First-principles data

| Compound | Symmetry | System | Functional | Remark | Result |
|---|---|---|---|---|---|
| InGaZnO4 (IGZO) | P2/m | vacancy-Mg pair (V_{O}–Mg_{Zn}), cation-ordered structure, O site coordinated by 3 In + 1 Zn (mean distance 2.12 Å), total magnetic moment 0 μB for q = +2 and 1 μB for q = +1 | HISS | one charge is never the lowest (negative U); the pair isn't bound at some charges; such barriers missed their lab check, and real ones can be far lower | classical h⁺ capture barrier (CCD curve crossing, q_initial = +1) 1.12 eV |
| α-quartz SiO2 | P3221 | C on Si's site, net spin 1 μB at charge -1 and 0 μB at charge -2 | DFT-HSE06 | it has rearranged away from the named sites; one charge is never the lowest (negative U); the same atoms are lower as another defect; a lower electronic state was found; such barriers missed their lab check, and real ones can be far lower | classical e⁻ capture barrier (CCD curve crossing, q_initial = -1) 0.33 eV; Marcus activation energy for electron capture by the defect in charge state -1 0.29 eV |
| β-silicon nitride | - | Si vacancy, total spin moment of 0 μB in the -2 charge state and 1 μB in the -3 charge state | HISS | a lower electronic state was found; one vibration describes it poorly; such barriers missed their lab check, and real ones can be far lower | classical e⁻ capture barrier (CCD curve crossing, q_initial = -2) 0.02 eV; Marcus activation energy for electron capture by the defect in charge state -2 0.00 eV |
| cubic indium sesquioxide | - | Cr substitutional on In, In site with 6 O ligands, mean bond length 2.19 Å, net spin moment 2 μB when the charge is +1 and 3 μB when it is 0, metastable geometry at charge 0 | HISS | such barriers missed their lab check, and real ones can be far lower | classical e⁻ capture barrier (CCD curve crossing, q_initial = +1) 0.09 eV; Marcus activation energy for electron capture by the defect in charge state +1 0.12 eV |
| monoclinic HfO2 | P21/c | interstitial O, net spin 1 μB at charge -1 and 0 μB at charge -2 | DFT-r2SCAN | one charge is never the lowest (negative U); from an extrapolated curve; such barriers missed their lab check, and real ones can be far lower | classical e⁻ capture barrier (CCD curve crossing, q_initial = -1) 0.27 eV; Marcus activation energy for electron capture by the defect in charge state -1 0.45 eV |
| wurtzite GaN | P63mc | Sb on Ga's site, net spin 1 μB at charge +1 and 0 μB at charge 0 | DD-r2SCAN | one vibration describes it poorly; from an extrapolated curve; such barriers missed their lab check, and real ones can be far lower | classical h⁺ capture barrier (CCD curve crossing, q_initial = 0) 1.04 eV |
| diamond cubic silicon | Fd-3m | Ti in an interstitial position, total spin moment of 2 μB in the +2 charge state and 3 μB in the +1 charge state | DFT-HSE06 | this level is far from its measurements; from an extrapolated curve; such barriers missed their lab check, and real ones can be far lower | classical h⁺ capture barrier (CCD curve crossing, q_initial = +1) 0.02 eV |
| sapphire (aluminium oxide) | - | Ca substitutional on Al, total spin moment of 2 μB in the +1 charge state and 1 μB in the 0 charge state | DFT-r2SCAN | from an extrapolated curve; such barriers missed their lab check, and real ones can be far lower | classical h⁺ capture barrier (CCD curve crossing, q_initial = 0) 0.10 eV; non-radiative hole-capture barrier by Marcus theory, starting from charge state 0 0.11 eV |
| beta-Ga2O3 | C2/m | As on O's site, on the O site with 4 Ga neighbours at a mean 2.01 Å, net spin 1 μB at charge +4 and 0 μB at charge +3 | DFT-r2SCAN | it has rearranged away from the named sites; one charge is never the lowest (negative U); an unsure charge correction; one vibration describes it poorly; the host also self-traps holes; such barriers missed their lab check, and real ones can be far lower | classical h⁺ capture barrier (CCD curve crossing, q_initial = +3) 0.07 eV; non-radiative hole-capture barrier by Marcus theory, starting from charge state +3 0.03 eV |
| monoclinic zirconium oxide | P21/c | Rh substitutional on Zr, total spin moment of 0 μB in the -1 charge state and 1 μB in the -2 charge state | HISS | one charge is never the lowest (negative U); such barriers missed their lab check, and real ones can be far lower | classical e⁻ capture barrier (CCD curve crossing, q_initial = -1) 0.02 eV; Marcus activation energy for electron capture by the defect in charge state -1 0.01 eV |
| 4H-SiC | P63mc | interstitial Si, net spin 1 μB at charge +1 and 0 μB at charge 0 | DD-r2SCAN | a lower state was found; one charge is never the lowest (negative U); from an extrapolated curve; such barriers missed their lab check, and real ones can be far lower | classical h⁺ capture barrier (CCD curve crossing, q_initial = 0) 1.58 eV |
| alpha-germanium | - | Si-N pair (Si_{Ge}–N_{Ge}), total spin moment of 0 μB in the +1 charge state and 1 μB in the 0 charge state | DD-r2SCAN | a lower electronic state was found; one charge would lose its carrier to a band; such barriers missed their lab check, and real ones can be far lower | classical h⁺ capture barrier (CCD curve crossing, q_initial = 0) 0.14 eV; non-radiative hole-capture barrier by Marcus theory, starting from charge state 0 0.07 eV |